Simulation summary

- ligand substitution [Fe(H2O)6]³⁺ + C6H4NO2⁻ → [Fe(C6H4NO2)(H2O)4]²⁺ + 2 H2O in water, ligand, in any protonation state: picolinate: ωB97M-V/SMD//B3LYP-D4 with no outer waters (remark: this method missed its lab check; the method's mean absolute error on like measurements is 8.1 log units) log10 of the binding constant at 25 °C 19.7, standard Gibbs energy of reaction at 25 °C -112.3 kJ/mol
- gaseous CoCl2: ωB97M-V//PBE0-D3(BJ) ground-state spin multiplicity 4